| crystal | space group | theory | remark | formation energy [eV per atom] | expt. |
|---|---|---|---|---|---|
| L12 Cu3Al | - | DFT-r2SCAN | - | -0.18 | Cu3Al (phase not stated): formation enthalpy -16.8 kcal/mol, or -0.182 eV/atom (298 K) |
| α-germanium selenide | Pnma | SCAN | doubtful: it includes the strain energy of another functional's geometry | -0.17 | formation enthalpy -50.3 kJ/mol (298.15 K, fluorine combustion calorimetry) |